DFT results

According to DFT (r2SCAN), interstitial Cl in Cu2Al3 [P-3m1] (having pushed one Cu off its site) has a relaxation volume in a 180-site supercell of 22.0 Å3 and a minimum interatomic distance between the defect atom and Al of 2.19 Å.